First-principles data

[HSE06@PBE] Hf₂LaKO₆ in Amm2, under an applied pressure of 7.5 GPa: calculated electronic band gap = 5.34 eV
[HSE06] ZrMgN₂ in I4₁/amd: calculated electronic band gap = 1.59 eV
[r²SCAN] PtLa₂As₂ in P6₃/mmc, biaxially strained by -1.5% in the (0001) plane: calculated electronic band gap = 0.00 eV
[HSE12s] PbCo₂V in Fm3̄m: calculated electronic band gap = 0.00 eV
[HSE06] GaAgS₂ in R3̄m: calculated electronic band gap = 1.85 eV; vs observed: GaAgS2 (chalcopyrite, I-42d): band gap = 2.75 eV
[HSE06+D3(BJ)] Nb₂Se in P4/nmm, biaxially strained by -1% in the (001) plane: calculated electronic band gap = 0.00 eV
[HSE03] stannite-type SnZnCu₂S₄, uniaxial strain ∥ [110]: +0.75%: calculated electronic band gap = 1.08 eV
[HSE06] Fe5Co6Pb in Immm, on the lattice of Fe5Co6Ga: calculated electronic band gap = 0.00 eV